Computed values

- IrO2 in P42/mnm, rutile-type structure, in shear on (010) along [001], other stresses relaxed: DFT (r2SCAN) (remark: run without spin, though a magnetic state lies lower at the highest stress) strain normal to the plane (at 1.4% shear strain) 0.0 %, strain normal to the plane (at 3.5% shear strain) 0.0 %, strain normal to the plane (at 7% shear strain) 0.2 %, strain normal to the plane (at 10.5% shear strain) 0.5 %, strain normal to the plane (at 14% shear strain) 0.8 %, strain normal to the plane (at 17.5% shear strain) 1.2 %
- Co in P63/mmc, under a constant hydrostatic tension of 2 GPa, in shear on (0001) along [1-100], other stresses relaxed, stress and strain counted from the hydrostatic state: DFT (PBEsol) strain normal to the plane (at 14% shear strain) 0.5 %
- GaSb in F-43m, in biaxial tension in (111), equal strains in the plane, free along its normal: DFT (r2SCAN) strain normal to the plane (at 0.8% biaxial strain) -0.3 %, strain normal to the plane (at 2% biaxial strain) -0.8 %, strain normal to the plane (at 4% biaxial strain) -1.6 %, strain normal to the plane (at 6% biaxial strain) -2.4 %, strain normal to the plane (at 8% biaxial strain) -3.2 %, strain normal to the plane (at 10% biaxial strain) -3.9 %
- TaAl3 in I4/mmm, D022 structure, in shear on (001) along [010], other stresses relaxed: DFT (r2SCAN) strain normal to the plane (at 1.4% shear strain) 0.0 %, strain normal to the plane (at 3.5% shear strain) 0.1 %, strain normal to the plane (at 7% shear strain) 0.4 %, strain normal to the plane (at 10.5% shear strain) 1.0 %, strain normal to the plane (at 14% shear strain) 1.7 %, strain normal to the plane (at 17.5% shear strain) 2.5 %
- PtAl2 in Fm-3m, fluorite-type structure, under a constant hydrostatic tension of 2 GPa, in shear on (001) along [110], other stresses relaxed, stress and strain counted from the hydrostatic state: DFT (r2SCAN) (remark: past the first instability in r2SCAN) strain normal to the plane (at 35% shear strain) -9.6 %, strain normal to the plane (at 38.5% shear strain) -9.9 %, strain normal to the plane (at 42% shear strain) -9.2 %, strain normal to the plane (at 43.8% shear strain) -8.6 %, strain normal to the plane (at 45.5% shear strain) -8.1 %
- InP in F-43m, ordered alloy with Sb substituting for 1 of 8 P atoms, neutral In8P7Sb cell of symmetry F-43m, in shear on (111) along [11-2], other stresses relaxed: DFT (r2SCAN) strain normal to the plane (at 35% shear strain) -1.2 %